We ran PET-OMAD-S (machine-learned potential) on the (101̄0) face of cinnabar HgTe (P3₁21) (9.6 Å film) and found that its surface energy per unit area is 0.4 J/m2.
When the (010) surface of TaNbBi2 (Imm2) (7.8 Å film) is calculated with DFT (LDA) (remark: doubtful: it includes the strain energy of another functional's geometry), the surface energy per unit area is 0.6 J/m2.
We ran CHGNet 0.3.0 (machine-learned potential) on the (110) face of L21 MnNi₂Ge (8.2 Å film) and found that its surface energy per unit area is 0.8 J/m2.
When the (010) face of orthorhombic ZrTiNbN₃ (Imm2) (6.6 Å film) is calculated with PET-OMAD-S (machine-learned potential), the surface energy per unit area is 1.2 J/m2.
We ran SevenNet-0 (machine-learned potential) on the (100) face of orthorhombic TiSiO₄ (Cmmm) (15.6 Å film) and found that its surface energy per unit area is 0.7 J/m2.
When the (001) face of cubic YO (Fm3̄m) (7.2 Å film) is calculated with DFT (PBE), the surface energy per unit area is 0.7 J/m2.
When the (11-20) surface of Ga2Al2SbAs3 (R3m) (8.3 Å film) is calculated with DFT (LDA) (remark: doubtful: it includes the strain energy of another functional's geometry), the surface energy per unit area is 0.8 J/m2.
When the (001) surface of alpha-PbO2-type GeO2 (Pbcn) (4.8 Å film) is calculated with rigid-ion Morse (force field), the surface energy per unit area is 1.8 J/m2.
We ran SevenNet-0 (machine-learned potential) on the (11-20) surface of Mg4AlSb (R-3m) (9.4 Å film) and found that its surface energy per unit area is 0.5 J/m2.
When the (10-10) surface of LiAuSn2 (P-3m1) (11.3 Å film) is calculated with PET-OMat-S (machine-learned potential), the surface energy per unit area is 0.5 J/m2.
We ran PET-OMat-S (machine-learned potential) on the (001) face of orthorhombic ScGe (Cmcm) (11.2 Å film) and found that its surface energy per unit area is 1.2 J/m2.
We ran DFT (PBEsol) on the (100) face of monoclinic Ru₂GeSi (P2₁) (9.5 Å film) and found that its surface energy per unit area is 2.1 J/m2.
We ran DFT (PBEsol) on the (010) face of orthorhombic Fe₃PtPdNi (Amm2) (7.4 Å film) and found that its surface energy per unit area is 2.5 J/m2.
When the (112̄0) face of rhombohedral Zn₂SSe (R3m) (3.9 Å film) is calculated with RPBE, the surface energy per unit area is 0.3 J/m2.
When the (10-10) surface of Hf2TiN3 (P-3m1) (8.2 Å film) is calculated with PET-OMAD-S (machine-learned potential), the surface energy per unit area is 2.9 J/m2.
When the (11-20) surface of MgZnO2 (P3m1) (6.5 Å film) is calculated with DFT (PBE) (remark: doubtful: it includes the strain energy of another functional's geometry), the surface energy per unit area is 1.3 J/m2.
When the (110) face of tetragonal TaNbC₂ (P4/mmm) (8.9 Å film) is calculated with optB88-vdW (remark: doubtful: it includes the strain energy of another functional's geometry), the surface energy per unit area is 1.8 J/m2.
When the (112̄0) face of hexagonal HfZrN₂ (P6̄m2) (4.8 Å film) is calculated with PET-OMat-S (machine-learned potential), the surface energy per unit area is 2.0 J/m2.
When the (110) surface of AgY (Pm-3m) (7.6 Å film) is calculated with MACE-MPA-0 (machine-learned potential), the surface energy per unit area is 0.9 J/m2.
When the (010) face of orthorhombic Ga₂AlAsSb₂ (Imm2) (8.5 Å film) is calculated with MACE-MPA-0 (machine-learned potential), the surface energy per unit area is 0.5 J/m2.
We ran DFT (PBEsol) on the (010) face of monoclinic YScN₂ (C2/m) (5.0 Å film) and found that its surface energy per unit area is 2.7 J/m2.
When the (110) face of tetragonal YSc₄N₅ (I4/mmm) (9.1 Å film) is calculated with PET-OMAD-S (machine-learned potential), the surface energy per unit area is 1.2 J/m2.
We ran revPBE on the (100) face of monoclinic Sr₂LaTaAs₄ (C2/m) (21.4 Å film) (remark: doubtful: it includes the strain energy of another functional's geometry) and found that its surface energy per unit area is 1.0 J/m2.
When the (001) surface of rock-salt NbC (Fm-3m) (17.7 Å film) is calculated with PET-MAD-S 1.6 (machine-learned potential), the surface energy per unit area is 1.4 J/m2. Experiment gives NbC (Fm-3m) a mean surface energy of 2.35 J/m².